First-principles data

Compound, Theory, Result
a (20-23) grain boundary in Ru, PET-MAD (a learned potential), interfacial energy of the grain boundary 1.53 J m-2; GB excess volume 0.203 angstrom
(110) twist grain boundary of copper with Σ = 3, r2SCAN, interfacial energy of the grain boundary 0.822 J m-2; GB excess volume 0.125 angstrom; area-specific resistance (ASR) 0.117 fΩ m²